- zinc-blende InP in F-43m, Mg on In's site next to Se on P's site, in its lowest form at each charge: hybrid DFT (HSE06) algebraically smallest eigenvalue of Pij, the elastic dipole tensor, in the 0 charge state (positive if the crystal expands) 1.2 eV, intermediate eigenvalue of the elastic dipole tensor in charge state 0 (positive for lattice expansion) 1.8 eV, largest eigenvalue of the defect force-dipole tensor at charge 0 (positive when the defect expands the lattice) 1.8 eV
- diamond cubic silicon, tellurium on a lattice site complexed with gold on a lattice site, most favourable atomic arrangement for each defect charge: hybrid DFT (HSE06) (remark: the spin is unsure) lowest eigenvalue of the elastic dipole tensor in charge state +1, with the Fermi level at the VBM (positive for lattice expansion) -0.6 eV, middle eigenvalue of the elastic dipole tensor, charge state +1, EF at the valence band maximum (positive for lattice expansion) 14.0 eV, largest principal value of the elastic dipole tensor in charge state +1 with the Fermi level at the VBM (positive for lattice expansion) 15.6 eV
- zinc-blende gallium arsenide in F-43m, tantalum incorporated on the gallium sublattice, most favourable atomic arrangement for each defect charge: hybrid DFT (HSE06) lowest eigenvalue of the elastic dipole tensor in charge state +1, with the Fermi level at the VBM (positive for lattice expansion) 3.4 eV, middle eigenvalue of the elastic dipole tensor, charge state +1, EF at the valence band maximum (positive for lattice expansion) 3.4 eV, largest principal value of the elastic dipole tensor in charge state +1 with the Fermi level at the VBM (positive for lattice expansion) 5.2 eV
- monoclinic hafnia in P2₁/c, strontium incorporated on the hafnium sublattice complexed with aluminum incorporated on the hafnium sublattice, most favourable atomic arrangement for each defect charge: hybrid DFT (HSE06) (remark: not checked against measurements) lowest eigenvalue of the elastic dipole tensor in charge state -3, with the Fermi level at the VBM (positive for lattice expansion) 2.2 eV, middle eigenvalue of the elastic dipole tensor, charge state -3, EF at the valence band maximum (positive for lattice expansion) 8.4 eV, largest principal value of the elastic dipole tensor in charge state -3 with the Fermi level at the VBM (positive for lattice expansion) 27.7 eV
- wurtzite gallium nitride, zinc incorporated on the gallium sublattice complexed with arsenic incorporated on the nitrogen sublattice, most favourable atomic arrangement for each defect charge: DD-r2SCAN (remark: the spin is unsure; not checked against measurements) lowest eigenvalue of the elastic dipole tensor in charge state +1, with the Fermi level at the VBM (positive for lattice expansion) 14.7 eV, middle eigenvalue of the elastic dipole tensor, charge state +1, EF at the valence band maximum (positive for lattice expansion) 23.8 eV, largest principal value of the elastic dipole tensor in charge state +1 with the Fermi level at the VBM (positive for lattice expansion) 25.6 eV
- cubic boron arsenide, scandium incorporated on the boron sublattice, most favourable atomic arrangement for each defect charge: DFT (r2SCAN) (remark: not checked against measurements) lowest eigenvalue of the elastic dipole tensor in charge state +1, with the Fermi level at the VBM (positive for lattice expansion) 7.1 eV, middle eigenvalue of the elastic dipole tensor, charge state +1, EF at the valence band maximum (positive for lattice expansion) 23.3 eV, largest principal value of the elastic dipole tensor in charge state +1 with the Fermi level at the VBM (positive for lattice expansion) 23.3 eV
- bixbyite scandia, vacant oxygen site complexed with magnesium incorporated on the scandium sublattice, most favourable atomic arrangement for each defect charge: DD-r2SCAN (remark: not checked against measurements) lowest eigenvalue of the elastic dipole tensor in charge state +1, with the Fermi level at the VBM (positive for lattice expansion) -3.1 eV, middle eigenvalue of the elastic dipole tensor, charge state +1, EF at the valence band maximum (positive for lattice expansion) -0.4 eV, largest principal value of the elastic dipole tensor in charge state +1 with the Fermi level at the VBM (positive for lattice expansion) 2.0 eV
- beta-gallium(III) oxide, lithium incorporated on the gallium sublattice complexed with hafnium incorporated on the gallium sublattice, most favourable atomic arrangement for each defect charge: HSEsol (remark: the supercell may bias an open shell's anisotropy; not checked against measurements) algebraically smallest eigenvalue of Pij, the elastic dipole tensor, in the 0 charge state (positive if the crystal expands) 9.8 eV, intermediate eigenvalue of the elastic dipole tensor in charge state 0 (positive for lattice expansion) 12.3 eV, largest eigenvalue of the defect force-dipole tensor at charge 0 (positive when the defect expands the lattice) 14.3 eV
- 3C-silicon carbide in F-43m, vacant silicon site complexed with sulfur incorporated on the silicon sublattice, in the lowest-lying minimum on its diffusion path: DFT-PBEsol (remark: not checked against measurements) algebraically smallest eigenvalue of Pij, the elastic dipole tensor, in the 0 charge state (positive if the crystal expands) -7.3 eV, intermediate eigenvalue of the elastic dipole tensor in charge state 0 (positive for lattice expansion) -4.9 eV, largest eigenvalue of the defect force-dipole tensor at charge 0 (positive when the defect expands the lattice) 0.3 eV
- alpha-quartz germania in P3₁21, hydrogen interstitial defect complexed with nitrogen incorporated on the oxygen sublattice, most favourable atomic arrangement for each defect charge: DFT (r2SCAN) (remark: the supercell may bias an open shell's anisotropy; not checked against measurements) lowest eigenvalue of the elastic dipole tensor in charge state +1, with the Fermi level at the VBM (positive for lattice expansion) -1.4 eV, middle eigenvalue of the elastic dipole tensor, charge state +1, EF at the valence band maximum (positive for lattice expansion) 0.8 eV, largest principal value of the elastic dipole tensor in charge state +1 with the Fermi level at the VBM (positive for lattice expansion) 2.4 eV
- hafnium silicate in I4₁/amd, iron interstitial defect, in the lowest-lying minimum on its diffusion path: hybrid DFT (HSE06) (remark: the supercell may bias an open shell's anisotropy; not checked against measurements) algebraically smallest eigenvalue of Pij, the elastic dipole tensor, in the 0 charge state (positive if the crystal expands) 8.8 eV, intermediate eigenvalue of the elastic dipole tensor in charge state 0 (positive for lattice expansion) 10.6 eV, largest eigenvalue of the defect force-dipole tensor at charge 0 (positive when the defect expands the lattice) 13.0 eV
- cubic Y2O3 in Ia-3, interstitial Ru, in the lowest form on its migration path: hybrid DFT (HSE06) (remark: the supercell may bias an open shell's anisotropy; not checked against measurements) lowest eigenvalue of the elastic dipole tensor in charge state +2, with the Fermi level at the VBM (positive for lattice expansion) 3.9 eV, middle eigenvalue of the elastic dipole tensor, charge state +2, EF at the valence band maximum (positive for lattice expansion) 3.9 eV, largest principal value of the elastic dipole tensor in charge state +2 with the Fermi level at the VBM (positive for lattice expansion) 10.5 eV
- diamond-cubic Ge in Fd-3m, N on Ge's site next to Si on Ge's site, in its lowest form at each charge: hybrid DFT (HSE06) algebraically smallest eigenvalue of Pij, the elastic dipole tensor, in the 0 charge state (positive if the crystal expands) -16.0 eV, intermediate eigenvalue of the elastic dipole tensor in charge state 0 (positive for lattice expansion) -15.2 eV, largest eigenvalue of the defect force-dipole tensor at charge 0 (positive when the defect expands the lattice) 0.0 eV
- alpha-aluminum oxide in R-3c, chlorine incorporated on the oxygen sublattice complexed with calcium incorporated on the aluminum sublattice, most favourable atomic arrangement for each defect charge: DD-r2SCAN (remark: the supercell may bias an open shell's anisotropy; not checked against measurements) lowest eigenvalue of the elastic dipole tensor in charge state +1, with the Fermi level at the VBM (positive for lattice expansion) 30.6 eV, middle eigenvalue of the elastic dipole tensor, charge state +1, EF at the valence band maximum (positive for lattice expansion) 36.2 eV, largest principal value of the elastic dipole tensor in charge state +1 with the Fermi level at the VBM (positive for lattice expansion) 50.2 eV
- zircon-type ZrSiO₄, yttrium incorporated on the zirconium sublattice complexed with nitrogen incorporated on the oxygen sublattice, most favourable atomic arrangement for each defect charge: hybrid DFT (HSE06) (remark: the pair may not be bound; not checked against measurements) lowest eigenvalue of the elastic dipole tensor in charge state -2, with the Fermi level at the VBM (positive for lattice expansion) 16.4 eV, middle eigenvalue of the elastic dipole tensor, charge state -2, EF at the valence band maximum (positive for lattice expansion) 16.6 eV, largest principal value of the elastic dipole tensor in charge state -2 with the Fermi level at the VBM (positive for lattice expansion) 22.2 eV
- sphalerite (zinc sulphide), scandium incorporated on the zinc sublattice, most favourable atomic arrangement for each defect charge: DFT (r2SCAN) (remark: not checked against measurements) algebraically smallest eigenvalue of Pij, the elastic dipole tensor, in the 0 charge state (positive if the crystal expands) 5.3 eV, intermediate eigenvalue of the elastic dipole tensor in charge state 0 (positive for lattice expansion) 5.3 eV, largest eigenvalue of the defect force-dipole tensor at charge 0 (positive when the defect expands the lattice) 6.8 eV
- rutile SnO2 in P42/mnm, Ir on Sn's site, in its lowest form at each charge: DFT (r2SCAN) (remark: the supercell may bias an open shell's anisotropy; not checked against measurements) lowest eigenvalue of the elastic dipole tensor in charge state +2, with the Fermi level at the VBM (positive for lattice expansion) -9.1 eV, middle eigenvalue of the elastic dipole tensor, charge state +2, EF at the valence band maximum (positive for lattice expansion) -4.7 eV, largest principal value of the elastic dipole tensor in charge state +2 with the Fermi level at the VBM (positive for lattice expansion) -2.1 eV
- rhombohedral LAO, silicon incorporated on the aluminum sublattice complexed with magnesium incorporated on the aluminum sublattice, most favourable atomic arrangement for each defect charge: DD-r2SCAN (remark: rough, as the host's stress is far from linear; the supercell may bias an open shell's anisotropy; not checked against measurements) lowest eigenvalue of the elastic dipole tensor in charge state +2, with the Fermi level at the VBM (positive for lattice expansion) -1.9 eV, middle eigenvalue of the elastic dipole tensor, charge state +2, EF at the valence band maximum (positive for lattice expansion) 6.0 eV, largest principal value of the elastic dipole tensor in charge state +2 with the Fermi level at the VBM (positive for lattice expansion) 12.2 eV
- magnesium oxide in Fm-3m, nitrogen incorporated on the oxygen sublattice complexed with nitrogen incorporated on the oxygen sublattice, most favourable atomic arrangement for each defect charge: DFT (r2SCAN) (remark: the supercell may bias an open shell's anisotropy; not checked against measurements) lowest eigenvalue of the elastic dipole tensor in charge state +2, with the Fermi level at the VBM (positive for lattice expansion) 6.6 eV, middle eigenvalue of the elastic dipole tensor, charge state +2, EF at the valence band maximum (positive for lattice expansion) 12.3 eV, largest principal value of the elastic dipole tensor in charge state +2 with the Fermi level at the VBM (positive for lattice expansion) 27.0 eV
- monoclinic zirconium dioxide in P2₁/c, fluorine interstitial defect complexed with gallium incorporated on the zirconium sublattice, most favourable atomic arrangement for each defect charge: DFT (r2SCAN) (remark: not checked against measurements) algebraically smallest eigenvalue of Pij, the elastic dipole tensor, in the 0 charge state (positive if the crystal expands) -8.9 eV, intermediate eigenvalue of the elastic dipole tensor in charge state 0 (positive for lattice expansion) 3.8 eV, largest eigenvalue of the defect force-dipole tensor at charge 0 (positive when the defect expands the lattice) 12.4 eV
- B1 tantalum carbide, vacant tantalum site complexed with nickel incorporated on the tantalum sublattice, in the lowest-lying minimum on its diffusion path: DFT-PBEsol (remark: a rival form or path lies close; not checked against measurements) P_min, lowest principal value of the elastic dipole tensor Pij (P > 0 for expansion) -12.1 eV, median of the three elastic dipole tensor eigenvalues (positive when the crystal tends to expand) -7.5 eV, largest eigenvalue of the defect force-dipole tensor (positive when the defect expands the lattice) -5.0 eV
- copper(I) oxide in Pn-3m, nitrogen incorporated on the oxygen sublattice complexed with chlorine incorporated on the oxygen sublattice, most favourable atomic arrangement for each defect charge: HSEsol (remark: the supercell may bias an open shell's anisotropy; not checked against measurements) lowest eigenvalue of the elastic dipole tensor in charge state +1, with the Fermi level at the VBM (positive for lattice expansion) 9.4 eV, middle eigenvalue of the elastic dipole tensor, charge state +1, EF at the valence band maximum (positive for lattice expansion) 9.8 eV, largest principal value of the elastic dipole tensor in charge state +1 with the Fermi level at the VBM (positive for lattice expansion) 11.9 eV
- diamond (carbon), carbon interstitial complexed with magnesium on a lattice site, most favourable atomic arrangement for each defect charge: DFT (r2SCAN) lowest eigenvalue of the elastic dipole tensor in charge state -1, with the Fermi level at the VBM (positive for lattice expansion) 31.9 eV, middle eigenvalue of the elastic dipole tensor, charge state -1, EF at the valence band maximum (positive for lattice expansion) 45.0 eV, largest principal value of the elastic dipole tensor in charge state -1 with the Fermi level at the VBM (positive for lattice expansion) 89.7 eV
- wurtzite AlN in P63mc, S on N's site next to Si on Al's site, in its lowest form at each charge: hybrid DFT (HSE06) (remark: the pair may not be bound; not checked against measurements) lowest eigenvalue of the elastic dipole tensor in charge state +2, with the Fermi level at the VBM (positive for lattice expansion) 5.6 eV, middle eigenvalue of the elastic dipole tensor, charge state +2, EF at the valence band maximum (positive for lattice expansion) 7.6 eV, largest principal value of the elastic dipole tensor in charge state +2 with the Fermi level at the VBM (positive for lattice expansion) 23.1 eV
- zinc-blende ZnSe in F-43m, vacancy of Zn next to a vacancy of Zn, in its lowest form at each charge: DD-r2SCAN (remark: the pair may not be bound; not checked against measurements) lowest eigenvalue of the elastic dipole tensor in charge state -4, with the Fermi level at the VBM (positive for lattice expansion) -7.2 eV, middle eigenvalue of the elastic dipole tensor, charge state -4, EF at the valence band maximum (positive for lattice expansion) -6.4 eV, largest principal value of the elastic dipole tensor in charge state -4 with the Fermi level at the VBM (positive for lattice expansion) -6.2 eV
- c-boron nitride, vacant boron site complexed with tin incorporated on the boron sublattice, in the lowest-lying minimum on its diffusion path: DFT-PBEsol (remark: not checked against measurements) lowest eigenvalue of the elastic dipole tensor in charge state -2, with the Fermi level at the VBM (positive for lattice expansion) 18.0 eV, middle eigenvalue of the elastic dipole tensor, charge state -2, EF at the valence band maximum (positive for lattice expansion) 45.4 eV, largest principal value of the elastic dipole tensor in charge state -2 with the Fermi level at the VBM (positive for lattice expansion) 56.1 eV
- bixbyite In2O3 in Ia-3, Mg on In's site next to Sn on In's site, in its lowest form at each charge: hybrid DFT (HSE06) (remark: not checked against measurements) algebraically smallest eigenvalue of Pij, the elastic dipole tensor, in the 0 charge state (positive if the crystal expands) -8.1 eV, intermediate eigenvalue of the elastic dipole tensor in charge state 0 (positive for lattice expansion) -7.2 eV, largest eigenvalue of the defect force-dipole tensor at charge 0 (positive when the defect expands the lattice) -5.5 eV
- fluorite calcium fluoride, fluorine interstitial complexed with lanthanum incorporated on the calcium sublattice, most favourable atomic arrangement for each defect charge: DD-r2SCAN (remark: the supercell may bias an open shell's anisotropy; not checked against measurements) lowest eigenvalue of the elastic dipole tensor in charge state +1, with the Fermi level at the VBM (positive for lattice expansion) 7.1 eV, middle eigenvalue of the elastic dipole tensor, charge state +1, EF at the valence band maximum (positive for lattice expansion) 10.5 eV, largest principal value of the elastic dipole tensor in charge state +1 with the Fermi level at the VBM (positive for lattice expansion) 11.2 eV
- cubic gallium phosphide, nickel interstitial defect, in the lowest-lying minimum on its diffusion path: DFT (r2SCAN) (remark: not checked against measurements) algebraically smallest eigenvalue of Pij, the elastic dipole tensor, in the 0 charge state (positive if the crystal expands) 2.5 eV, intermediate eigenvalue of the elastic dipole tensor in charge state 0 (positive for lattice expansion) 2.5 eV, largest eigenvalue of the defect force-dipole tensor at charge 0 (positive when the defect expands the lattice) 4.9 eV
- hexagonal lanthana, oxygen interstitial complexed with zirconium incorporated on the lanthanum sublattice, most favourable atomic arrangement for each defect charge: hybrid DFT (HSE06) (remark: not checked against measurements) lowest eigenvalue of the elastic dipole tensor in charge state -1, with the Fermi level at the VBM (positive for lattice expansion) 1.9 eV, middle eigenvalue of the elastic dipole tensor, charge state -1, EF at the valence band maximum (positive for lattice expansion) 1.9 eV, largest principal value of the elastic dipole tensor in charge state -1 with the Fermi level at the VBM (positive for lattice expansion) 8.2 eV